According to RPBE on r2SCAN geometries, vacancy-assisted chromium migration in NiAl (Pm-3m) (Ni-site substitutional–vacancy pair, vacancy also on the Ni site) (remark: not checked against measurements; an upper bound; activation energies built on it missed their lab check) has a migration barrier (in all three dimensions) of 2.48 eV and a top of the highest hop in which the guest moves (above the lowest guest-vacancy pair) of 2.08 eV.

At the DFT-r2SCAN level, rhodium diffusing interstitially in TiAlN₂ (I4₁/amd) (chemically ordered alloy) (remark: not checked against measurements) shows a migration barrier (along [100]) of 1.82 eV, a migration barrier (in all three dimensions) of 2.07 eV and a solution energy at the highest saddle (against bulk Rh) of 10.16 eV.

According to DFT-r2SCAN, vacancy-assisted potassium migration in Mo (Im-3m) (Mo-site substitutional–vacancy pair, vacancy also on the Mo site) (remark: not checked against measurements) has a migration barrier (in all three dimensions) of 2.12 eV, a top of the highest hop in which the guest moves (above the lowest guest-vacancy pair) of 2.12 eV and a solute-vacancy binding energy (positive if they attract) of 1.32 eV.

At the optB86b-vdW on r2SCAN geometries level, Sn migration by the vacancy mechanism in Ta2AlC (P63/mmc) (on Al's site, paired with a vacancy of Al) (remark: not checked against measurements; activation energies built on it missed their lab check) shows a migration barrier (within the (001) plane) of 0.64 eV and a top of the highest hop in which the guest moves (above the lowest guest-vacancy pair) of 0.56 eV.

According to DFT-HSE06, aluminum diffusing interstitially in cubic InP (F-43m) (path: the lowest for long-range travel, charge +1) has a migration barrier of 0.89 eV.

At the DFT-r2SCAN level, vacancy-assisted hafnium migration in MoSi₂ (I4/mmm) (Mo-site substitutional–vacancy pair, vacancy also on the Mo site) (remark: not checked against measurements; an upper bound; activation energies built on it missed their lab check) shows a migration barrier (within the (001) plane) of 6.16 eV, a upper bound on the migration barrier (in all three dimensions) of 8.72 eV and a top of the highest hop in which the guest moves (above the lowest guest-vacancy pair) of 4.15 eV.

According to DFT-r2SCAN, chromium diffusing interstitially in Ti (P6₃/mmc) (remark: not checked against measurements; a lower path may be missing; activation energies built on it missed their lab check) has a migration barrier (along [001]) of 0.07 eV.

According to DFT-r2SCAN, Nb migration by the vacancy mechanism in Ti3SiC2 (P63/mmc) (on Si's site, paired with a vacancy of Si) (remark: not checked against measurements; activation energies built on it missed their lab check) has a migration barrier (within the (001) plane) of 1.14 eV and a top of the highest hop in which the guest moves (above the lowest guest-vacancy pair) of 1.14 eV.